crystal  space group  functional  volume [Å³ per atom]
TaNbVW intermetallic  No. 216  PBEsol  16.0
Rh4CoAl5  P4/mmm  r²SCAN  12.9
magnesium scandium nitride (MgSc5N6)  No. 12  r²SCAN  11.3
ScRh4Ga3 intermetallic  No. 166  r²SCAN  14.1